First-principles data

a-GaZnO (Ga:Zn = 2:1), O atom (neighbours Ga at 1.81 Å (which has 4 O), Zn at 1.90 Å (4 O), Zn at 1.90 Å (4 O); 3.13 Å from the defect) at an O vacancy (charge +2; the missing O was bonded to 2 Ga and 2 Zn; nearest metals Ga at 2.1 Å, Zn at 2.2 Å, Ga at 2.4 Å, Ga at 3.5 Å and Zn at 3.5 Å), 1 eV broadening, energy scale calibrated to ZnO's measured peak by r2SCAN with half a core hole (remark: such values missed their lab check; a learned potential made the glass; includes a lasting rearrangement of the glass) => onset of the O K-edge absorption (where the cross-section reaches 0.25 Mb) 532.25 eV, centroid of the O K-edge absorption (over 528 to 548 eV) 539.17 eV, peak energy of the O K-edge absorption (the only peak) 537.9 eV